Calculated properties

Formula & Case & Method & Remark & Result \\
\hline
SiH$_{3}$OCH(CH$_{3}$)$_{2}$(a) → SiH$_{2}$OCH(CH$_{3}$)$_{2}$(a) + H(a) step on the C49-TiSi$_{2}$(021) slab terminated by Si (bulk cell with a < c < b) & - & harmonic transition-state theory on RPBE//rev-vdW-DF2 & the barrier may be too low, as DFT didn't follow the whole path & log10 of the reverse rate coefficient in s⁻¹ per surface site at 300 °C, for unit coverages of the reacting species 3.7; log10 of the reactive sticking coefficient at 300 °C -9.3 \\
amorphous In-Ga-Zn oxide (In:Ga:Zn = 1:1:4) & In atom (bonded to 5 O; 3.25 Å from the defect) at interstitial H (charge +1; as a hydroxyl; nearest metals Zn at 2.3 Å, Ga at 2.4 Å, Ga at 2.7 Å, Zn at 2.8 Å and Zn at 3.2 Å) & HSE06 on r²SCAN geometries & such values missed their lab check, which had only other elements; a learned potential made the glass; includes a lasting rearrangement of the glass & ¹¹⁵In C_Q 303 MHz \\